Simulation summary

adsorbed BCl3 on a bare β-Si3N4 (10-10) surface, coverage 0.76 per nm², reacted: split into BCl2 (on N) and Cl (on Si), 1 B-Cl bond opened; r2SCAN+rVV10 (remark: not checked against measurements; other products may be lower); reactive adsorption energy from the gas (negative if exothermic): -4.50 eV
WCl5 adsorbed on the clean m-HfO2(001) surface, coverage 0.95 per nm², reacted: split into WCl4 (on Hf and O) and Cl (on Hf), 1 W-Cl bond opened; HSE06-D3//r2SCAN+rVV10 (remark: not checked against measurements; the surface is metastable, as it has a lower form; other products may be lower); reactive adsorption energy from the gas (negative if exothermic): -5.10 eV
NF3 adsorbed on θ-TaN(0001) terminated by a complete layer of NH at the sites of the next N, coverage 1.12 per nm², reacted: split into NF (on Ta) and 2 × F (on Ta), 2 F-N bonds opened; rev-vdW-DF2 (remark: not checked against measurements; an idealized termination; other products may be lower); reactive adsorption energy from the gas (negative if exothermic): -4.28 eV